Crystal & Space group & Method & Result \\
\hline
LiC3O3N3H3Cl & No. 160 & r2SCAN+rVV10 & computed monolayer bandgap Eg 2.10 eV; computed Eg,dir (monolayer) 2.10 eV \\
BiGa & No. 129 & r2SCAN+rVV10 & computed monolayer bandgap Eg 0.00 eV \\
USb2O6 & No. 12 & r2SCAN+rVV10 & computed monolayer bandgap Eg 2.48 eV; computed Eg (monolayer, with SOC) 2.24 eV \\
FeOHCl & No. 14 & r2SCAN+U+rVV10 & computed monolayer bandgap Eg 3.40 eV; computed Eg,dir (monolayer) 3.44 eV \\
BiSbF8 & No. 11 & hybrid DFT (HSE06) & computed monolayer bandgap Eg 5.58 eV \\
Sb3AsS6 & No. 36 & hybrid DFT (HSE06) & computed monolayer bandgap Eg 2.56 eV \\
C15H12CoN6O3 & No. 2 & hybrid DFT (HSE06) & computed monolayer bandgap Eg 3.05 eV \\
InV(BF4)F2 & P1 & hybrid DFT (HSE06) & computed monolayer bandgap Eg 2.99 eV \\
C10H10CoN4O4 & P21/c & hybrid DFT (HSE06) & computed monolayer bandgap Eg 4.55 eV \\
HAs2PO6 & No. 14 & hybrid DFT (HSE06) & computed monolayer bandgap Eg 6.02 eV \\
Bi2Te3 & No. 164 & hybrid DFT (HSE06) & computed monolayer bandgap Eg 1.46 eV \\
PaScS4 & No. 12 & hybrid DFT (HSE06) & computed monolayer bandgap Eg 2.63 eV \\
C13H9ClCu2N4 & No. 2 & hybrid DFT (HSE06) & computed monolayer bandgap Eg 2.86 eV \\
Ca2ICl3 & No. 12 & hybrid DFT (HSE06) & computed monolayer bandgap Eg 5.45 eV \\
TlSb3F18 & No. 147 & r2SCAN+rVV10 & computed monolayer bandgap Eg 3.50 eV; computed Eg,dir (monolayer) 3.51 eV; computed Eg (monolayer, with SOC) 3.51 eV \\
Mn5O9F & No. 1 & r2SCAN+U+rVV10 & computed monolayer bandgap Eg 1.09 eV; computed smallest monolayer direct gap within a single spin channel 1.15 eV \\
SiP & No. 164 & hybrid DFT (HSE06) & computed monolayer bandgap Eg 2.41 eV \\
InIBr4 & No. 15 & hybrid DFT (HSE06) & computed monolayer bandgap Eg 3.03 eV \\
Rb7FrO3 & No. 156 & r2SCAN+rVV10 & computed monolayer bandgap Eg 0.00 eV \\
MnAg3Br8 & No. 12 & r2SCAN+U+rVV10 & computed monolayer bandgap Eg 0.00 eV; computed monolayer band gap in one spin channel 0.19 eV \\
MgAlC & R-3m & r2SCAN+rVV10 & computed monolayer bandgap Eg 0.00 eV \\
InSb3S6 & No. 36 & r2SCAN+rVV10 & computed monolayer bandgap Eg 1.84 eV; computed Eg (monolayer, with SOC) 1.80 eV \\
CrLiP2S6 & No. 15 & hybrid DFT (HSE06) & computed monolayer bandgap Eg 3.32 eV \\
CuTe2I & No. 14 & hybrid DFT (HSE06) & computed monolayer bandgap Eg 1.83 eV \\
AgBSe2 & No. 2 & r2SCAN+rVV10 & computed monolayer bandgap Eg 1.98 eV; computed Eg,dir (monolayer) 2.10 eV \\
UBr2Cl2 & No. 12 & hybrid DFT (HSE06) & computed monolayer bandgap Eg 2.96 eV \\
ZnBrCl & No. 25 & hybrid DFT (HSE06) & computed monolayer bandgap Eg 4.79 eV \\
ZrS2 & No. 166 & hybrid DFT (HSE06) & computed monolayer bandgap Eg 2.03 eV \\
C4H4CdCl2N6 & No. 15 & r2SCAN+rVV10 & computed monolayer bandgap Eg 4.51 eV \\
Co(H2PO2)Cl·H2O & Pbca & hybrid DFT (HSE06) & computed monolayer bandgap Eg 4.84 eV \\
HgC4N2H4Cl2 & No. 12 & hybrid DFT (HSE06) & computed monolayer bandgap Eg 3.61 eV \\
Ti3NbSe8 & R-3m & r2SCAN+rVV10 & computed monolayer bandgap Eg 0.00 eV \\